With r2SCAN meta-GGA, we obtain for RuO2 [P4_2/mnm, no. 136] (rutile-type structure, in shear on (001) along [010], other stresses relaxed) a length of the most stretched Ru–O bond at 17.5% shear strain of 2.039 Å, a length of the most stretched Ru–O bond at 21% shear strain of 2.050 Å, a length of the most stretched Ru–O bond at 24.5% shear strain of 2.060 Å, a length of the most stretched Ru–O bond at 28% shear strain of 2.071 Å, a length of the most stretched Ru–O bond at 31.5% shear strain of 2.084 Å and a length of the most stretched Ru–O bond at 33.7% shear strain of 2.086 Å.